| Crystal | Symmetry | Case | Theory | Remark | Result |
|---|---|---|---|---|---|
| CuFeSe₂ | No. 115 | same cell size and shape as MnFeSe₂ | r2SCAN+rVV10 | - | DOS within ~0.2 eV of EF 0.577 states/eV per atom; Fermi velocity averaged over the Fermi surface 3.211 10⁵ m/s; near-EF spin polarization -23.17 %; maximum atom-resolved spin moment 3.182 μ_B |
| Ag₂HgSnS₂Se₂ | No. 42 | +2.4% (001) biaxial strain, out-of-plane dimension fixed | PET-OMAD-S (machine-learned potential) | - | ΔE vs. the undeformed cell 9.735 meV atom⁻¹; average in-plane stress (tensile positive) 2.400 GPa |
| CuGePS | R3m | on the lattice of CuGePSe | r2SCAN | - | DOS within ~0.2 eV of EF 0.056 states/eV per atom |
| Zn₃Ga₂Se₆ | No. 146 | uniaxially strained by -1% along [0001] | PBEsol | without LO-TO splitting | highest Γ-point phonon frequency 250 1/cm |
| Tl2MnSnSe4 | I-42m | - | r2SCAN+rVV10 | doubtful: it includes the strain energy of another functional's geometry | ΔHf -0.60 eV atom⁻¹ |
| Mg₂ZnCdS₄ | No. 82 | - | r2SCAN | - | ρ 3.273 g/cm^3; average nearest-neighbor distance 2.399 angstrom; unit-cell parameter a 5.641 angstrom; lattice constant c 11.31 angstrom; average distance between Zn and its 4 nearest neighbours 2.352 angstrom; average distance between Cd and its 4 nearest neighbours 2.537 angstrom |
| Ga₃AlNSbAs₂ | No. 6 | - | r2SCAN+D4 | - | DOS within ~0.4 eV of EF 0.087 states/eV per atom; mixing enthalpy with respect to Pm Ga₃AlNAs₃ and Pm Ga₃AlNSb₃ 25.70 meV atom⁻¹ |
| Na₂PtBr₆ | No. 148 | - | PET-MAD-S 1.6+D3(BJ) (machine-learned potential) | - | bulk modulus B0 19 GPa |